First-principles data

vanadium disulfide [#194]; r2SCAN+D3(BJ); cell volume per atom: 17.2 Å3/atom
ordered PtSe0.5S0.5 [#69], -1.5% uniaxial strain along [100]; DFT-r2SCAN; strain energy per atom: 2.024 meV per atom; uniaxial tensile stress (negative in compression): -2.143 GPa
BaLaAu2Sn2 [C2/m]; SevenNet-l3i5 (machine-learned potential) (remark: doubtful: it relaxed to a cell whose proportions differ from the given one's by over 8%); cell volume per atom: 29.7 Å3/atom
Pt1 Rh1 Si2 Ti2 [#187]; DFT-HSE06 (remark: without LO-TO splitting); ω_max(Γ): 353 1/cm
Co5 Ti1 [#189]; DFT-r2SCAN (remark: doubtful); cell volume per atom: 11.3 Å3/atom
Ag1 Ba2 Mg3 [#166]; SevenNet-l3i5 (machine-learned potential); cell volume per atom: 31.7 Å3/atom
Cu2 Ge4 Ti1 W1 [#99]; r2SCAN-L; computed bandgap energy: 0.00 eV
WO3 [P-421m], -0.75% biaxial strain in the (001) plane; DFT-PBEsol (remark: doubtful: the cell's symmetry or starting geometry may have kept it from a lower structure); minimum optical phonon frequency ω_min at the Γ point (imaginary modes negative): -185.4 1/cm
Ga3 La1 Ru2 [#191]; DFT-r2SCAN; E_f: -0.46 eV per atom
La1 Mg1 Sn2 [#123]; DFT-PBEsol; E_f: -0.61 eV per atom
Br3 Sr1 Tl1 [#161]; DFT-PBEsol; electron effective mass m*: 1.11 m_0
Al2 As5 Ga4 Sb1 [#156]; GFN1-xTB (tight binding) (remark: without LO-TO splitting); ω_max(Γ): 377 1/cm
Ac1 Ga1 O4 Sr1 [#107]; MACE-MPA-0 (machine-learned potential); E_f: -2.84 eV per atom
In1 K1 Se1 [#63]; DFT-HSE06; minimum optical phonon frequency ω_min at the Γ point (imaginary modes negative): -38.82 1/cm
Au1 Pd4 Sn1 [#12], -1.5% uniaxial strain along [001]; SevenNet-0 (machine-learned potential); minimum optical phonon frequency ω_min at the Γ point (imaginary modes negative): 65.88 1/cm
Bi2 Cd1 Sr2 [#36]; PET-OMat-S (machine-learned potential) (remark: without LO-TO splitting); ω_max(Γ): 135 1/cm